Q: What does r2SCAN give for MgZn3Te4 (I-42m)?
A: The crystal density is 5.09 g/cm3, the energy relative to competing phases is 12 meV per atom and the cohesive energy E_c is 2.57 eV per atom.

Task: estimate the r2SCAN+D4 result for rhombohedral Bi4Se2S (#166).
Answer: volume per atom 30.2 Å³ per atom